Calculated properties

When the Ta-Ni-Zn compound Ta2NiZn3 in P63/mmc is calculated with r2SCAN meta-GGA (remark: metallic, and in good metals electrons carry most of the heat), the bulk over shear modulus is 1.76, the longitudinal sound speed is 5.13 km/s, the transverse sound speed is 2.92 km/s, the mean sound speed is 3.24 km/s, the Debye temperature is 400 K and the minimum lattice thermal conductivity is 1.0 W/(m K).